Computed values

We ran hybrid DFT (HSE06) on La3Rh9B2Ge (P-3m1, no. 164) and found that its electronic DOS in a window of about ±0.4 eV centered on the Fermi energy is 0.435 states/eV per atom.

We ran DFT-LDA on KRbSn2S2O (C2/m) and found that its m_h* (harmonic average over directions) is 0.239 m0.

When KCuTe(11-20) (P-6m2, no. 187) (d_slab = 6.6 Å) is calculated with hybrid DFT (HSE06), the surface energy γ is 0.32 J m⁻².

When triclinic La2W2O9 is calculated with r2SCAN+D3(BJ), the ΔE_f is -3.05 eV/atom. In the lab, it shows a formation enthalpy of -3707 kJ/mol.

We ran DFT (PBEsol) on Ca2PtAu(110) (P21/m, no. 11) (d_slab = 10.2 Å) and found that its surface energy γ is 1.10 J m⁻².

We ran SOGGA on LaNiO6I(11-20) (P312, no. 149) (d_slab = 10.4 Å) and found that its maximum local spin moment is 0.740 Bohr magnetons.

When the (11-20) surface of PtAu3 (P-6m2) (7.0 Å film) is calculated with HISS, the work function is 5.11 eV.

When a neutral O interstitial in Ca3Ga4Al2 (C2/m) (27-atom cell, from the pure elements) is calculated with hybrid DFT (HSE06) (remark: doubtful: it includes the strain energy of another functional's geometry), the energy of formation is -4.16 eV.

When a 2D form of TaO2I (Cmcm, no. 63) (1 ML) is calculated with rev-vdW-DF2, the m_h* (harmonic average over directions) is 0.626 m0.

When a phosphorus atom occupying a selenium lattice site (P_Se) (site 3 of 4) in Ga8Te3Se4S (P1, no. 1) (1 out of 8) is calculated with HSE06+D3(BJ) (remark: doubtful), the net spin magnetic moment per cell is 0.500 Bohr magnetons and the maximum local spin moment is 0.124 Bohr magnetons.

We ran hybrid DFT (HSE06) on the (11-20) surface of ScAu2Zn2Ga (P-3m1) (6.7 Å film) and found that its work function is 4.28 eV.

When the (110) surface of Pt2AuZn3 (P4/mmm) (6.0 Å film) is calculated with r2SCAN+SOC, the work function is 4.78 eV.

We ran vdW-DF3-opt1 on Ti3TaC2 (P63/mmc, no. 194) and found that its electronic DOS in a window of about ±0.4 eV centered on the Fermi energy is 0.596 states/eV per atom.

We ran DFT (r2SCAN) on a neutral vacancy on the strontium sublattice (V_Sr) in NaSrAs (F-43m, no. 216) (cell size N_atoms = 24) and found that its net spin magnetic moment per cell is 2 Bohr magnetons and its maximum local spin moment is 0.340 Bohr magnetons.

We ran SevenNet-l3i5 (machine-learned potential) on Mn3Co(110) (P4/mmm, no. 123) (d_slab = 7.9 Å) and found that its surface energy γ is 1.88 J m⁻².

We ran DFT (PBEsol) on a thin (10-10)-oriented layer of WCr2 (thickness of about 8 Å, with substitution of the outermost Cr by Mo) and found that its electronic DOS in a window of about ±0.2 eV centered on the Fermi energy is 1.206 states/eV per atom.

When InAl2NAs2 (Cm, no. 8) is calculated with PET-MAD-S 1.6 (machine-learned potential), the modulus of rigidity (Hill average) is 46.40 GPa, the Young's modulus (Voigt–Reuss–Hill average) is 117.9 GPa, the Poisson's ratio (Hill) is 0.270, the theoretical Vickers hardness (H_v, empirical model) is 7.006 GPa, the longitudinal wave speed c_L in a polycrystal is 5.561 km s⁻¹ and the shear sound speed (polycrystalline) is 3.121 km s⁻¹.

We ran DFT-LDA on a neutral vacancy on the bismuth sublattice (V_Bi) in BiSO (I4/mmm, no. 139) (cell size N_atoms = 30) (remark: doubtful) and found that its net spin magnetic moment per cell is 0.001 Bohr magnetons and its maximum local spin moment is 0.000 Bohr magnetons.

When Hf5RhSb2(100) (I4/mcm, no. 140) (d_slab = 10.9 Å) is calculated with SOGGA, the work function is 4.11 eV.

We ran optB88-vdW on Sn substituting for Ca in CaLa2RuO6 (P21/c) (1 in 4) and found that its net spin magnetic moment per cell is 6 Bohr magnetons and its maximum local spin moment is 1.278 Bohr magnetons.

When a 2D form of HfS2 (hafnium disulphide) (R-3m, no. 166) (N = 2 layers) is calculated with HSE06+D3, the calculated direct band gap is 2.969 eV and the m_h* (harmonic average over directions) is 0.258 m0.

When Nb5GaSn2 (C2/c, no. 15) is calculated with DFT (PBEsol), the unit-cell edge length a is 11.76 Å, the lattice parameter b is 10.59 Å and the lattice parameter c is 5.115 Å.

We ran DFT (r2SCAN) on BaAgBiTe3(010) (P21/m, no. 11) (d_slab = 6.8 Å) and found that its electron affinity χ is 3.57 eV.

When Ge substituting for Ga in NaGaTe2 (I-42d) (1 in 8) is calculated with DFT (r2SCAN), the net spin magnetic moment per cell is 0.999 Bohr magnetons and the maximum local spin moment is 0.129 Bohr magnetons.

We ran DFT (r2SCAN) on a neutral vacancy on the ruthenium sublattice (V_Ru) (site 3 of 7) in Ti3Ta2Nb2Ru7 (Pm, no. 6) (cell size N_atoms = 28) and found that its electronic DOS in a window of about ±0.4 eV centered on the Fermi energy is 0.593 states/eV per atom.

When Fe3Ir (Pmmn, no. 59) is calculated with PET-OMat-S (machine-learned potential), the mean atomic volume is 12.1 Å³ per atom.

When a neutral W vacancy in WCo3Ni4 (I4/mmm) (32-atom cell) is calculated with DFT (r2SCAN), the mean radial displacement of the defect's first coordination shell (positive outward) is -0.043 Å and the maximum displacement of a host atom from its unrelaxed position is 0.125 Å.

We ran DFT (PBEsol) on a strontium atom occupying a calcium lattice site (Sr_Ca) in CaPd3Au2 (P6/mmm, no. 191) (1 out of 6) and found that its electronic DOS in a window of about ±0.4 eV centered on the Fermi energy is 0.574 states/eV per atom.

We ran r2SCAN+D3(BJ) on a 2D form of InSb3S6 (P21/m, no. 11) (N = 2 layers) (remark: doubtful: the cells may differ in a second way, such as a distortion that only some of them made, so their differences needn't come from the stated change) and found that its m_h* (harmonic average over directions) is 0.717 m0.

When HfZrRe4 (P63mc, no. 186) is calculated with DFT-LDA, the electronic DOS in a window of about ±0.4 eV centered on the Fermi energy is 0.921 states/eV per atom.

We ran MACE-MPA-0 (machine-learned potential) on CsRb3Pd2H4 (Amm2, no. 38) and found that its highest Γ-point phonon frequency of the simulation cell is 1689 cm^-1 and its mixing enthalpy with respect to I4/mmm Cs2PdH2 and I4/mmm Rb2PdH2 is 4.677 meV atom⁻¹.

We ran DFT (PBEsol) on Pd3Ni(0001) (P63/mmc, no. 194) (d_slab = 8.8 Å) and found that its magnetic moment is 0.46 Bohr magnetons per atom.